DFT results

| compound | space group | system | method | result |
|---|---|---|---|---|
| La3ReO6Cl3 | P63/m | - | r2SCAN+rVV10 | shear elastic modulus 56 GPa; Young's modulus of elasticity 143 GPa |
| PrNiGe3 | Cmmm | (131) surface, no spin | r2SCAN meta-GGA | work function Φ 3.9 eV |
| Tl4SiCS6 | P-1 | (100)-oriented surface | r2SCAN+rVV10 | ionization potential (IP) 5.0 eV |
| BaGa2Si2Se8 | P422 | - | r2SCAN+rVV10 | B_0 22 GPa |
| CoSiN2 | I-42d | - | HSE06+D3 | largest local moment 2.40 Bohr magnetons; J_s 0.00 T; energy of the lowest non-ferromagnetic order relative to the ferromagnetic state -133 meV per magnetic atom |
| Ag11V12O36 | C2 | - | r2SCAN meta-GGA | cell volume per atom 15 Å^3/atom |
| RbInO2 | R-3m | - | r2SCAN meta-GGA | B_0 99 GPa |
| Zr5Te4 | I4/m | - | r2SCAN meta-GGA | B_0 72 GPa |